DFT results

| Compound | System | Functional | Remark | Result |
|---|---|---|---|---|
| bare Ru(0001) surface | reaction Ru(tmm)(CO)3 → Ru(tmm)(CO)2* + CO* (Ru(tmm)(CO)3 = tricarbonyl(trimethylenemethane)ruthenium) at a full inhibitor layer of trichloro(propyl)silane (bound by Si(nPr)Cl3 → SiC3H7Cl* + 2 Cl*; 1.3 per nm²), supercell area 1.57 nm², p_gas = 10 Pa | transition-state theory on r2SCAN+rVV10 | not checked against measurements; a higher saddle may lie on the way; the inhibitors move aside, over an unknown barrier; with estimated vibrations | log10 of the reverse rate constant in s⁻¹ at 250 °C 10.3; log10 of the reaction probability at 250 °C 0.0 |
| bare W(110) | reaction C4H9* + H2O → C4H10 + OH* at a full inhibitor layer of butanethiol (bound by BuSH → C4H9* + S* + ½ H2; 2.7 per nm²), 1.48 nm² cell, gas at 10 Pa | transition-state theory on r2SCAN+rVV10 | this method missed its lab check on layers' densities and losses | log10 of the reverse rate constant in s⁻¹ at 250 °C -1.5; k_B T² d ln k_des/dT for the gaseous product at 250 °C 0.44 eV; log10 of the prefactor of desorption of the gaseous product in s⁻¹ at 250 °C 16.1; log10 of the desorption rate constant of the gaseous product in s⁻¹ at 250 °C 11.8; log10 of the reaction probability at 250 °C -7.9 |
| amorphous Al₂O₃ with no terminating surface groups | reaction MoOCl4 → MoOCl3* + Cl*, supercell area 1.11 nm², p_gas = 10 Pa | transition-state theory on optB88-vdW//r2SCAN+rVV10 | r2SCAN+rVV10 missed its lab check on sticking probabilities; one patch of a glass that a learned potential made | log10 of the reverse rate constant in s⁻¹ at 250 °C -2.4; log10 of the reaction probability at 250 °C 0.0 |
| pristine TiN(100) | reaction [C2H3O2]* + MoCp2H2 → H* + [C2H3O2]MoH(C5H5)2* (MoCp2H2 = bis(cyclopentadienyl)dihydridomolybdenum) at a full inhibitor layer of acetic acid (bound by AcOH → C2H3O2* + ½ H2; 5.6 per nm²), less one molecule per cell,, supercell area 1.78 nm², p_gas = 10 Pa | transition-state theory on rev-vdW-DF2//r2SCAN+rVV10 | not checked against measurements; a spectator ligand has slipped on or left its metal; from a constrained structure, not a true saddle; the constraint may raise the top; with estimated vibrations | log10 of the reverse rate constant in s⁻¹ at 250 °C 3.6 |
| non-crystalline HfO₂ with 6.7 surface OH groups per square nanometer | reaction [C6H6N]* + HfI4 → I* + [C6H6N]HfI3 at a full inhibitor layer of aniline (bound by aniline + OH* → C6H6N* + H2O; 4.2 per nm²), less one molecule per cell,, supercell area 1.19 nm², p_gas = 10 Pa | transition-state theory on r2SCAN+rVV10 | not checked against measurements; from a constrained structure, not a true saddle; in the adsorbed product the ligand only bridges to the surface; one patch of a glass that a learned potential made; the constraint may raise the top; with estimated vibrations | log10 of the reverse rate constant in s⁻¹ at 250 °C 10.6 |
| bare Mo(110) surface | reaction [CH3O3S]* + MoCl5 → Cl* + [CH3O3S]MoCl4* at a full inhibitor layer of methanesulfonic acid (bound by MeSO3H → CH3SO3* + ½ H2; 5.9 per nm²), supercell area 1.54 nm², p_gas = 10 Pa | transition-state theory on r2SCAN+rVV10 | not checked against measurements; each molecule is taken to wait as the bound ion; from a constrained structure, not a true saddle; includes a rearrangement of the surface; the top may be a constrained point on the way into the layer; with estimated vibrations | log10 of the reverse rate constant in s⁻¹ at 400 °C 11.6 |
| amorphous SiO2 with 4.1 OH per nm² | reaction Ru(acac)2(CO)2 → Ru(acac)2(CO)* + CO (Ru(acac)2(CO)2 = bis(acetylacetonato)dicarbonylruthenium) at a full inhibitor layer of acetic acid (bound by AcOH + OH* → C2H3O2* + H2O; 3.4 per nm²), 1.45 nm² cell, gas at 10 Pa | transition-state theory on ωB97M-V//r2SCAN+rVV10 | not checked against measurements; an unconfirmed saddle; one patch of a glass that a learned potential made; the slab has a lower form; with estimated vibrations | log10 of the reverse rate constant in s⁻¹ at 250 °C 10.1; log10 of the reaction probability at 250 °C -14.0 |